We ran r²SCAN on an O atom (bonded to 4 In; 3.21 Å from the defect) at two interstitial H from a split H2 (charge 0; as one H on metal and a hydroxyl; the metals nearest to either H are Zn at 1.7 Å, In at 2.1 Å, In at 2.6 Å, In at 2.8 Å and In at 2.9 Å) in amorphous InZnO_x (In/Zn = 2/1) (remark: such values missed their lab check; a learned potential made the glass; the sign means little, as η is near 1) and found that its quadrupole coupling C_Q of ¹⁷O is -1.80 MHz and its field-gradient asymmetry η is 0.93.
When an O atom (bonded to 3 Ga; 3.69 Å from the defect) at interstitial H (charge +1; as a hydroxyl; nearest metals Ga at 2.4 Å, Ga at 2.5 Å, Ga at 2.5 Å, Ga at 2.6 Å and Ga at 3.0 Å) in amorphous Ga₂O₃ is calculated with LAK on r2SCAN geometries (remark: such values missed their lab check; a learned potential made the glass), the quadrupole coupling C_Q of ¹⁷O is 5.58 MHz.
When an O atom (bonded to 1 In and 2 Ga at 1.85 to 2.16 Å) in amorphous InGaO_x (In/Ga = 1/5) (defect-free, melt-quenched sample 6) is calculated with LAK on r2SCAN geometries (remark: such values missed their lab check; a learned potential made the glass), the quadrupole coupling C_Q of ¹⁷O is 5.11 MHz.
When an O atom (bonded to 2 In, 1 Ga and 1 Zn; 2.86 Å from the defect) at interstitial H (charge +1; as a hydroxyl; nearest metals Ga at 2.3 Å, In at 2.6 Å, In at 2.8 Å, Ga at 3.1 Å and In at 3.2 Å) in In-Ga-Zn oxide (amorphous, 2:1:1 metal atomic ratio) is calculated with r²SCAN (remark: such values missed their lab check; a learned potential made the glass; includes a lasting rearrangement of the glass), the quadrupole coupling C_Q of ¹⁷O is 2.66 MHz and the field-gradient asymmetry η is 0.60.
We ran LAK on r2SCAN geometries on an O atom (bonded to 1 Ga and 2 Zn at 1.80 to 2.02 Å) in amorphous GaZnO_x (Ga/Zn = 2/1) (defect-free, melt-quenched sample 4) (remark: such values missed their lab check; a learned potential made the glass; the sign means little, as η is near 1) and found that its quadrupole coupling C_Q of ¹⁷O is -2.96 MHz.
We ran LAK on r2SCAN geometries on an O atom (bonded to 1 Ga and 3 Zn; 2.89 Å from the defect) at an O vacancy holding two H (charge +2; as one H on metal and a hydroxyl; the missing O was bonded to 1 Ga and 3 Zn; nearest metals Ga at 1.7 Å, Zn at 2.1 Å, Zn at 2.3 Å, Zn at 2.9 Å and Ga at 3.4 Å) in amorphous GaZnO_x (Ga/Zn = 1/2) (remark: such values missed their lab check; a learned potential made the glass) and found that its quadrupole coupling C_Q of ¹⁷O is -2.66 MHz.
When an O atom (bonded to 2 Ga and 1 Zn; 2.69 Å from the defect) at an O vacancy holding one H (charge +1; as H on metal; the missing O was bonded to 3 Ga; nearest metals Ga at 1.9 Å, Ga at 2.4 Å, Ga at 2.8 Å, Zn at 2.9 Å and Zn at 3.4 Å) in amorphous GaZnO_x (Ga/Zn = 1/1) is calculated with HSE06 on r2SCAN geometries (remark: such values missed their lab check; a learned potential made the glass), the quadrupole coupling C_Q of ¹⁷O is 6.70 MHz.
When an O atom (bonded to 1 In, 1 Ga and 2 Zn; to 2 In, 1 Ga and 1 Zn without the defect; 2.45 Å from the defect) at interstitial H (charge -1; as H on metal; nearest metals In at 1.8 Å, Ga at 1.9 Å, In at 2.5 Å, Zn at 2.6 Å and In at 3.2 Å) in amorphous In-Ga-Zn oxide (In:Ga:Zn = 2:3:1) is calculated with HSE06 on r2SCAN geometries (remark: such values missed their lab check; a learned potential made the glass; usually not the lowest form at this charge; the sign means little, as η is near 1), the quadrupole coupling C_Q of ¹⁷O is -1.30 MHz.
When an O atom (bonded to 1 In and 3 Zn; 1.74 Å from the defect) at interstitial H (charge -1; as a hydroxyl; nearest metals Zn at 2.4 Å, Zn at 2.4 Å, Zn at 2.4 Å, Zn at 2.4 Å and In at 2.5 Å) in amorphous In-Zn oxide (In:Zn = 1:2) is calculated with LAK on r2SCAN geometries (remark: such values missed their lab check; a learned potential made the glass; it may ionize in a larger cell; metals trap two of the electrons, and in HSE06 such forms are almost never as stable as charge +1), the quadrupole coupling C_Q of ¹⁷O is 2.25 MHz.
When an O atom (bonded to 3 In and 1 Zn; 3.92 Å from the defect) at two interstitial H from a split H2 (charge 0; as one H on metal and a hydroxyl; the metals nearest to either H are In at 1.8 Å, Zn at 2.3 Å, Zn at 2.4 Å, In at 2.8 Å and In at 2.8 Å) in amorphous InZnO_x (In/Zn = 5/1) is calculated with r²SCAN (remark: such values missed their lab check; a learned potential made the glass), the quadrupole coupling C_Q of ¹⁷O is -2.08 MHz and the field-gradient asymmetry η is 0.63.
When an O atom (bonded to 1 In and 2 Ga; 2.80 Å from the defect) at an O vacancy (charge 0; the missing O was bonded to 3 Ga; nearest metals Ga at 1.6 Å, Ga at 2.0 Å, Ga at 2.1 Å, In at 3.3 Å and Ga at 3.4 Å) in amorphous InGaO_x (In/Ga = 1/2) is calculated with HSE06 on r2SCAN geometries (remark: such values missed their lab check; a learned potential made the glass; includes a lasting rearrangement of the glass), the quadrupole coupling C_Q of ¹⁷O is 4.83 MHz.
We ran r²SCAN on an O atom (bonded to 2 Ga and 1 Zn; 3.23 Å from the defect) at an O vacancy (charge +2; the missing O was bonded to 3 Ga; nearest metals Ga at 1.9 Å, Ga at 2.8 Å, Ga at 2.9 Å, Ga at 3.1 Å and Ga at 3.6 Å) in amorphous GaZnO_x (Ga/Zn = 5/1) (remark: such values missed their lab check; a learned potential made the glass; includes a lasting rearrangement of the glass) and found that its quadrupole coupling C_Q of ¹⁷O is 6.25 MHz and its field-gradient asymmetry η is 0.31.